First-principles data

At the r2SCAN level, Ca1 Mg2 N1 P1 in No. 123 shows a hole mass (harmonic mean over directions) of 0.203 m_e and a median energy of the optical transitions of 4.115 eV.